First-principles data

We ran LDA on CoAl (P6/mmm) and found that its net magnetic moment is 0.4 μB per atom.

When FeCoGe4 (Cmmm) is calculated with LDA, the net magnetic moment is 0.0 μB per atom.

When Sr2Fe2OS2Cl2 (I4/mmm) (+2% uniaxial strain along [001]) is calculated with r²SCAN, the net magnetic moment is 0.9 μB per atom.

We ran GGA-PBEsol on Ni6CoSb (P-6m2) and found that its net magnetic moment is 0.5 μB per atom.

When MnCN2 (P-6m2) (on the lattice of FeCN2) is calculated with LDA, the net magnetic moment is 0.0 μB per atom.

We ran PBEsol+SOC on CuAu-I-type PtMn and found that its net magnetic moment is 0.0 μB per atom.

When MnSe (Cmc21) is calculated with B3PW91, the net magnetic moment is 0.0 μB per atom.

We ran LDA on Ta2NbTiS8 (Pmm2) and found that its net magnetic moment is 0.0 μB per atom.

We ran HSE on NiSnO3 (R-3) (-2.25% uniaxial strain along [11-20], other dimensions held) and found that its net magnetic moment is 0.4 μB per atom.

When VFeF6 (R-3) (+2% biaxial strain in the (0001) plane) is calculated with r²SCAN, the net magnetic moment is 0.4 μB per atom.

When Rb2VCl3F (Immm) (+0.8% uniaxial strain along [001]) is calculated with mBEEF (remark: not the ground state), the net magnetic moment is 0.4 μB per atom.

We ran LDA on Cu5NiCo2 (I4/mmm) and found that its net magnetic moment is 0.4 μB per atom.